r2SCAN predicts that AuZn2 (Cmcm) has a volume of 15.2 Å³ per atom.

r2SCAN+U gives TlUBr5 (C2/c) a volume of 39.6 Å³ per atom.

r2SCAN gives PrMn4Al8 (I4/mmm) a volume of 16.0 Å³ per atom.

r2SCAN+U predicts that BaAg2NpBr8 (P-1) has a volume of 35.2 Å³ per atom.

r2SCAN predicts that Nb2W3B2 (C2/m) has a volume of 13.5 Å³ per atom.

r2SCAN predicts that Ti2Cr3Si (R-3m) has a volume of 13.2 Å³ per atom.

r2SCAN gives Na2MnGaS4 (I-4) a volume of 21.6 Å³ per atom.

r2SCAN predicts that Ca2CeO4 (Pbam) has a volume of 14.5 Å³ per atom.

r2SCAN predicts that ScCo4In (P63mc) has a volume of 13.8 Å³ per atom.

r2SCAN predicts that Ir3Zn2Ga (Cmmm) has a volume of 13.6 Å³ per atom.

r2SCAN+rVV10 predicts that CeAuI5 (C2/c) has a volume of 41.8 Å³ per atom.

r2SCAN predicts that La5Ru3In2 (I213) has a volume of 26.0 Å³ per atom.

r2SCAN predicts that RaBi2Nb2O9 (Fmm2) has a volume of 14.6 Å³ per atom.

r2SCAN gives Ca2Pt2InSn3 (Cm) a volume of 22.8 Å³ per atom.

r2SCAN gives Ag2SnGeS4 (Ama2) a volume of 22.9 Å³ per atom.

r2SCAN gives Sc3RhO (I4/mcm) a volume of 16.1 Å³ per atom.

r2SCAN predicts that Na3Cd2Cl7 (Cmc21) has a volume of 24.0 Å³ per atom.

r2SCAN gives BaSr2Ca2 (P4/mbm) a volume of 54.4 Å³ per atom.

r2SCAN gives Ca2ZnP2 (P63/mmc) a volume of 22.2 Å³ per atom.

r2SCAN predicts that La8C3NCl4 (R-3m) has a volume of 23.2 Å³ per atom.

r2SCAN+rVV10 gives (HNO3)(XeF2) (Pnma) a volume of 13.9 Å³ per atom.

r2SCAN+rVV10 predicts that C18H30CdN4O6S2 (P-1) has a volume of 8.8 Å³ per atom.

r2SCAN+rVV10 gives Rb3LiU3S8 (R-3m) a volume of 28.5 Å³ per atom.

r2SCAN predicts that TiMoGa (I4/mmm) has a volume of 16.1 Å³ per atom.